DFT results

A neutral vacancy on the silicon sublattice (site 6 of 9) in Si<sub>9</sub>C in R3m (40 atoms/cell) was studied in r2SCAN, where its density of states within about 0.4 eV of the Fermi energy equals 0.135 states/eV per atom.
A neutral In vacancy (next to 3 C and 1 O) in In2CO in P3m1 (36-atom cell) was studied in PBE (remark: doubtful: the average over energy may be far from the value at the Fermi level itself, and can even change the other way), where its density of states within about 0.4 eV of the Fermi energy equals 0.202 states/eV per atom.
A neutral interstitial nitrogen atom in Au<sub>5</sub>CuSn<sub>6</sub> in R-3 (24 atoms/cell) was studied in WC, where its density of states within about 0.4 eV of the Fermi energy equals 0.364 states/eV per atom.
A neutral Ge vacancy in Ti4Si3Ge in Fmmm (32-atom cell) was studied in PBEsol, where its density of states within about 0.4 eV of the Fermi energy equals 0.693 states/eV per atom.
CoCuSi<sub>4</sub> in R-3m was studied in r2SCAN+rVV10, where its density of states within about 0.4 eV of the Fermi energy equals 0.260 states/eV per atom.
A neutral Ge-on-Si antisite (next to 4 C) in Ge2SiC in P3m1 (32-atom cell) was studied in r2SCAN, where its density of states within about 0.4 eV of the Fermi energy equals 0.116 states/eV per atom.
Within optB88-vdW, a substitutional silicon impurity at the arsenic site in ordered NbAs<sub>0.5</sub>P<sub>0.5</sub> in Imm2 (1 out of 9) is found to have a density of states within about 0.4 eV of the Fermi energy of 0.415 states/eV per atom.
Within PBEsol, sodium iron arsenide in P4/nmm is found to have a density of states within about 0.4 eV of the Fermi energy of 0.580 states/eV per atom.